DFT results

compound; space group; theory; frequency of the strongest IR mode [cm-1]; integrated intensity of the strongest infrared absorption band [km/mol]; total infrared absorption intensity [km/mol]; highest polar longitudinal optical phonon frequency [cm-1]
Ba3In2O5F2; I4/mmm; r2SCAN meta-GGA; 252; 2107; 6468; 705
triclinic WO3; P-1; r2SCAN meta-GGA; 614; 1961; 9071; 1047
YCuTe2; P3m1; r2SCAN+rVV10 and r2SCAN; 134; 406; 782; 205
cryolite-type Na3CrF6; -; r2SCAN+U and HSE06; 516; 410; 2009; 621
NiMnP2O7; C2; r2SCAN+U and HSE06; 1063; 1758; 8475; 1219
K3WO(SH)S3; Pmn21; r2SCAN+rVV10 and r2SCAN; 892; 429; 1899; 2634
O3-type NaCrS2; R-3m; r2SCAN and HSE06; 296; 957; 1249; 369
BaNdFe2O5; Pmma; r2SCAN+U and PBEsol+U; 296; 1735; 7408; 686
Y6SeO12; R-3; r2SCAN meta-GGA; 411; 6407; 16081; 664
In3AlN4; Cm; r2SCAN meta-GGA; 503; 1785; 7955; 699
C8H10MnN12; P-1; r2SCAN+rVV10 and HSE06; 2165; 4048; 14322; 3536
Ba2NF; R-3m; r2SCAN meta-GGA; 53; 1998; 3352; 436